Simulation summary

r²SCAN+rVV10 run on crystalline SnF4 in I4/mmm, etch reaction SnF4(s) + 4 H2O(g) → Sn(OH)4(g) + 4 HF(g) finished: energy change of the overall reaction per etched atom = 3.27 eV
HSE06-D3(BJ)//r²SCAN+rVV10 run on bulk LaCl3 in P63/m, etch reaction LaCl3(s) + 2 CF3COOH(g) → LaCl(CF3COO)2(g) + 2 HCl(g) (remark: only r2SCAN+rVV10 has a lab check's verdict) finished: energy change of the overall reaction per etched atom = 3.30 eV
rev-vdW-DF2//r²SCAN+rVV10 run on surface-fluorinated rutile-type SnO2(110) with an areal F density of 9.3 nm⁻², reaction Sn* + 4 F* + 4 Zn(C2H5)2(g) → Sn vacancy + Sn(C2H5)4(g) + 4 ZnF(C2H5)(g) at a top Sn atom (originally bonded to 5 O and 1 F), 1.29 nm^2 surface supercell (remark: r2SCAN+rVV10 missed its lab check on which materials etch; sensitive to the slab's thickness) finished: energy change of the overall reaction per etched atom = 2.76 eV
HSE06-D3(BJ)//r²SCAN+rVV10 run on α-AlF3(01-12) at its sixfold-coordinated site, reaction Al* + 3 F* + 3 HCOOH(g) → Al vacancy + Al(HCOO)3(g) + 3 HF(g) at a top Al atom (originally bonded to 6 F), 1.92 nm^2 surface supercell (remark: r2SCAN+rVV10 missed its lab check on which materials etch) finished: energy change of the overall reaction per etched atom = 5.15 eV
rev-vdW-DF2//r²SCAN+rVV10 run on InF3 (01-12) surface, reaction In* + 3 F* + NMe3(g) → In vacancy + InF3(NMe3)(g) at a top In atom (originally bonded to 6 F), 1.17 nm^2 surface supercell (remark: not checked against measurements) finished: energy change of the overall reaction per etched atom = 2.69 eV
HSE06-D3(BJ)//r²SCAN+rVV10 run on fivefold-coordinated site on CrF3(01-12), reaction Cr* + 3 F* + 3 Al(CH3)3(g) → Cr vacancy + Cr(CH3)3(g) + 3 AlF(CH3)2(g) at a top Cr atom (originally bonded to 5 F), 1.27 nm^2 surface supercell (remark: r2SCAN+rVV10 missed its lab check on which materials etch; includes a rearrangement of the surface) finished: energy change of the overall reaction per etched atom = 4.55 eV
r²SCAN+rVV10 run on β-ZrF4 (100) surface, reaction Zr* + 4 F* + DME(g) → Zr vacancy + ZrF4(DME)(g) (DME = 1,2-dimethoxyethane) at a top Zr atom (originally bonded to 6 F), 1.54 nm^2 surface supercell (remark: not checked against measurements) finished: energy change of the overall reaction per etched atom = 2.02 eV
RPBE//r²SCAN+rVV10 run on SrF2 (111) surface, reaction Sr* + 2 F* + SiI4(g) → Sr vacancy + SrFI(g) + SiFI3(g) at a top Sr atom (originally bonded to 7 F), 1.29 nm^2 surface supercell (remark: r2SCAN+rVV10 missed its lab check on which materials etch) finished: energy change of the overall reaction per etched atom = 4.19 eV
rev-vdW-DF2//r²SCAN+rVV10 run on adsorbate-free hexagonal La2O3(0001) surface, reaction La* + 3 Htfac(g) → La vacancy holding 3 H + La(tfac)3(g) (tfac = trifluoroacetylacetonate) at a top La atom (originally bonded to 6 O), 1.20 nm^2 surface supercell (remark: r2SCAN+rVV10 missed its lab check on which materials etch) finished: energy change of the overall reaction per etched atom = -1.85 eV
HSE06-D3(BJ)//r²SCAN+rVV10 run on F-terminated m-HfO2(-111) (18.3 F nm⁻²), reaction Hf* + 4 F* + 4 CF3COOH(g) → Hf vacancy + Hf(CF3COO)4(g) + 4 HF(g) at a top Hf atom (originally bonded to 6 F; already out on the surface, 6.3 Å from its lattice site), 1.31 nm² cell of a rebuilt version of the surface (remark: r2SCAN+rVV10 missed its lab check on which materials etch; the surface has many rebuilt forms, and lower ones may exist; the surface is metastable, as it has a lower form) finished: energy change of the overall reaction per etched atom = 3.21 eV
ωB97M-V//r²SCAN+rVV10 run on F-terminated α-Al2O3(0001) (10.2 F/nm²), reaction Al* + 3 F* + 3 CH3SH(g) → Al vacancy + Al(SCH3)3(g) + 3 HF(g) at a top Al atom (originally bonded to 3 F and 3 O), 1.37 nm² cell of a rebuilt version of the surface (remark: r2SCAN+rVV10 missed its lab check on which materials etch; the surface has many rebuilt forms, and lower ones may exist) finished: energy change of the overall reaction per etched atom = 6.95 eV
r²SCAN+rVV10 run on amorphous GaF3, reaction Ga* + 3 F* + 3 HCOOH(g) → Ga vacancy + Ga(HCOO)3(g) + 3 HF(g) at a top Ga atom (originally bonded to 5 F), 1.39 nm^2 surface supercell (remark: this method missed its lab check on which materials etch; one site of one small amorphous model) finished: energy change of the overall reaction per etched atom = 2.37 eV
HSE06-D3(BJ)//r²SCAN+rVV10 run on BaF2 (111) surface, reaction Ba* + 2 F* + 2 H(Me2amd)(g) → Ba vacancy + Ba(Me2amd)2(g) + 2 HF(g) (Me2amd = N,N'-dimethylacetamidinate) at a top Ba atom (originally bonded to 7 F), 1.48 nm^2 surface supercell (remark: r2SCAN+rVV10 missed its lab check on which materials etch) finished: energy change of the overall reaction per etched atom = 7.14 eV
HSE06-D3(BJ)//r²SCAN+rVV10 run on clean bixbyite Y2O3(111), reaction Y* + 3 HCl(g) + 2 THF(g) → Y vacancy holding 3 H + YCl3(THF)2(g) at a top Y atom (originally bonded to 5 O), 1.94 nm^2 surface supercell (remark: not checked against measurements) finished: energy change of the overall reaction per etched atom = -2.88 eV
RPBE//r²SCAN+rVV10 run on crystalline YF3 in Pnma, etch reaction YF3(s) + 3 H(Me2amd)(g) → Y(Me2amd)3(g) + 3 HF(g) (Me2amd = N,N'-dimethylacetamidinate) (remark: only r2SCAN+rVV10 has a lab check's verdict) finished: energy change of the overall reaction per etched atom = 4.33 eV
ωB97M-V//r²SCAN+rVV10 run on bare MgO(100), reaction Mg* + 2 HCl(g) + N2H4(g) → Mg vacancy holding 2 H + MgCl2(N2H4)(g) at a top Mg atom (originally bonded to 5 O), 1.41 nm² cell (remark: not checked against measurements) finished: energy change of the overall reaction per etched atom = -0.26 eV